crystal & symmetry & theory & remark & enthalpy of mixing ΔH$_{mix}$ from the I4/mcm end members AuTl$_{2}$ and AuGa$_{2}$ [meV per atom] \\
\hline
Au$_{2}$TlGa$_{3}$ & Fmm2 & PET-OMAD-S (machine-learned potential) & doubtful: the cell and its end members may not have kept one structure & 34.21 \\